| Formula | Space group | System | Method | Remark | Result |
|---|---|---|---|---|---|
| ZnSnAsP | No. 24 | uniaxially strained by +3.6% along [100], zero transverse strain | DFT-PBEsol | - | E_strain 8.708 meV per atom; uniaxial stress (tension positive) 3.375 GPa |
| InAl7N2P6 | No. 25 | uniaxially strained by +2.4% along [010], zero transverse strain | DFT-PBEsol | - | E_strain 5.671 meV per atom; uniaxial stress (tension positive) 4.206 GPa |
| Mn6GaGe | P4/mmm | -1% biaxial strain in the (100) plane | HSEsol | doubtful | E_strain 1.323 meV per atom; mean in-plane stress σ∥ (positive = tensile) -1.478 GPa |
| Ga6PAs5 | No. 8 | -2% (010) biaxial strain | PET-OMat-S (machine-learned potential) | - | E_strain 7.826 meV per atom; mean in-plane stress σ∥ (positive = tensile) -2.768 GPa |